Simulation summary

PET-OMAD-S (machine-learned potential) predicts that Pt2InSn (P4/mmm) has a VRH shear modulus G of 13.33 GPa, a Young's modulus (Voigt–Reuss–Hill average) of 38.75 GPa, an elastic constant C11 of 159.1 GPa, an elastic constant C12 of 127.8 GPa, an elastic constant C13 of 132.9 GPa and an elastic constant C33 of 157.7 GPa.

PET-OMAD-S (machine-learned potential) predicts that Ge3SnO8 (Pmmm, #47) has a VRH shear modulus G of 99.40 GPa, a Young's modulus (Voigt–Reuss–Hill average) of 257.9 GPa, a Poisson's ratio (Hill) of 0.297, a polycrystalline longitudinal elastic wave velocity vl of 7.369 km s⁻¹, a transverse sound velocity vt of the polycrystalline aggregate of 3.959 km s⁻¹ and a Debye temperature from elastic constants of 608.1 K.

PBEsol predicts that Cd2HgZn2Se5 (R3m, #160) has a VRH shear modulus G of 18.28 GPa, a Young's modulus (Voigt–Reuss–Hill average) of 49.39 GPa, an elastic constant C11 of 77.96 GPa, an elastic constant C12 of 43.58 GPa, an elastic constant C13 of 38.55 GPa and an elastic constant C33 of 100.2 GPa.

PET-OMAD-S (machine-learned potential) predicts that IrZnIn2 (P63/mmc) has a VRH shear modulus G of 41.73 GPa, a Young's modulus (Voigt–Reuss–Hill average) of 112.5 GPa, an elastic constant C11 of 190.9 GPa, an elastic constant C12 of 117.2 GPa, an elastic constant C13 of 72.50 GPa and an elastic constant C33 of 210.2 GPa.

MACE-MPA-0 (machine-learned potential) predicts that V3SnO8 (Immm, #71) has a VRH shear modulus G of 91.67 GPa, a Young's modulus (Voigt–Reuss–Hill average) of 241.7 GPa, a max. Γ phonon freq. (computed cell) of 729.5 cm⁻¹, a Poisson's ratio (Hill) of 0.318, a polycrystalline longitudinal elastic wave velocity vl of 8.222 km s⁻¹ and a transverse sound velocity vt of the polycrystalline aggregate of 4.245 km s⁻¹.

PET-OMat-S+D3(BJ) (machine-learned potential) gives CdHg3Zn4Te8 (P3m1, #156) a VRH shear modulus G of 15.61 GPa, a Young's modulus (Voigt–Reuss–Hill average) of 41.80 GPa, an elastic constant C11 of 63.43 GPa, an elastic constant C12 of 35.02 GPa, an elastic constant C13 of 28.72 GPa and an elastic constant C33 of 77.98 GPa.

PBEsol predicts that Ba2CrSbO6 (Fm-3m) has a VRH shear modulus G of 104.0 GPa, a Young's modulus (Voigt–Reuss–Hill average) of 256.4 GPa, a maximum atom-resolved spin moment of 2.486 μ_B, a Poisson's ratio (Hill) of 0.232, a polycrystalline longitudinal elastic wave velocity vl of 6.524 km s⁻¹ and a transverse sound velocity vt of the polycrystalline aggregate of 3.852 km s⁻¹.

Stillinger-Weber (force field) predicts that CdHg3Zn2Se6 (Cm, #8) has a VRH shear modulus G of 22.87 GPa, a Young's modulus (Voigt–Reuss–Hill average) of 60.51 GPa, a max. Γ phonon freq. (computed cell) of 312.9 cm⁻¹, a ΔE_mix vs. P3m1 Hg2ZnSe3 and P3m1 Cd2ZnSe3 of 0.149 meV/atom, a Poisson's ratio (Hill) of 0.323 and a polycrystalline longitudinal elastic wave velocity vl of 3.535 km s⁻¹.